1. intermetallic NbAl$_2$Ga (space group I$\bar{4}$m2): r2SCAN meta-GGA (remark: doubtful: it includes the strain energy of another functional's geometry) E$_{mix}$ (ref. NbGa$_3$ and NbAl$_3$, both I4/mmm) 6.509 meV per atom